We ran DFT-r2SCAN on TaWMoP3 [R3] and found that its calculated E_g is 0.00 eV.
We ran r2SCAN+rVV10 on Au2RuY3 [P4/mmm, tetragonal] and found that its calculated E_g is 0.00 eV.
When In2AgLiS4 [I-4, tetragonal] is calculated with DFT-HSE06, the calculated E_g is 2.41 eV.
We ran GW (G0W0 from r2SCAN) on Zn2SrCs2SeS3 [Cm, monoclinic] and found that its calculated E_g is 3.87 eV.
When MgCaSrAs2 [Cmc2_1, orthorhombic] is calculated with r2SCAN+D3(BJ)-ATM, the calculated E_g is 1.37 eV.
We ran HSE12s on Bi2SnAu3 [I4/mmm, tetragonal] and found that its calculated E_g is 0.00 eV.
We ran DFT-HSE06 on MgZn4S3Te2 [Imm2] and found that its calculated E_g is 1.94 eV.
When AgPtTi6 [Pm-3, cubic] is calculated with HSE12s+SOC, the calculated E_g is 0.00 eV.
When SnAlNaTe4 [I-4, tetragonal] is calculated with SCAN0, the calculated E_g is 2.79 eV.
When Al2InNAs2 [I-4m2, tetragonal] (+3% biaxial strain in the (001) plane) is calculated with SCAN+rVV10, the calculated E_g is 0.28 eV.
When CdMg [P4/mmm, tetragonal] is calculated with DFT-HSE06 (remark: doubtful: it relaxed to a cell whose proportions differ from the given one's by over 8%), the calculated E_g is 0.00 eV.
When ZrYGe [P4/nmm, tetragonal] is calculated with DFT-HSE06, the calculated E_g is 0.00 eV.